Compound	Space group	System	Theory	Remark	Result
PbAg2SeTe2	#36	-	r²SCAN	-	density 6.400 g/cm³; mean distance to the nearest neighbour 2.713 Å; lattice constant a 13.72 Å; lattice constant b 7.713 Å; lattice constant c 7.428 Å; mean distance from the Pb site to its 4 nearest neighbours 2.830 Å
TaNa3Se3S	#8	-	PBEsol	-	computed band gap 2.24 eV
Ga3AlAg4Sc4	#44	-	HSE06	doubtful: the cell and its end members may not have kept one structure	energy of mixing from ScAgGa and ScAgAl in the P-6m2 structure -1.374 meV/atom
MoNAs	#12	-	PET-MAD-S 1.6 (machine-learned potential)	-	volume 14.2 Å³ per atom
ordered Ta0.5Nb0.5Ru	#74	-	HSE06	-	formation energy -0.43 eV per atom
InZn2Ni6Sc3	#71	-	PBEsol	-	volume 13.7 Å³ per atom
ScZrRuPt	F-43m	+2% biaxial strain in the (001) plane	r²SCAN	-	computed band gap 0.00 eV
Zn4Mg2SeTe5	#156	-	PBEsol	-	hole mass (harmonic mean over directions) 0.258 m_e; shear modulus (Hill average) 17.74 GPa; Young's modulus (Hill average) 47.14 GPa; elastic constant C11 73.83 GPa; elastic constant C12 31.79 GPa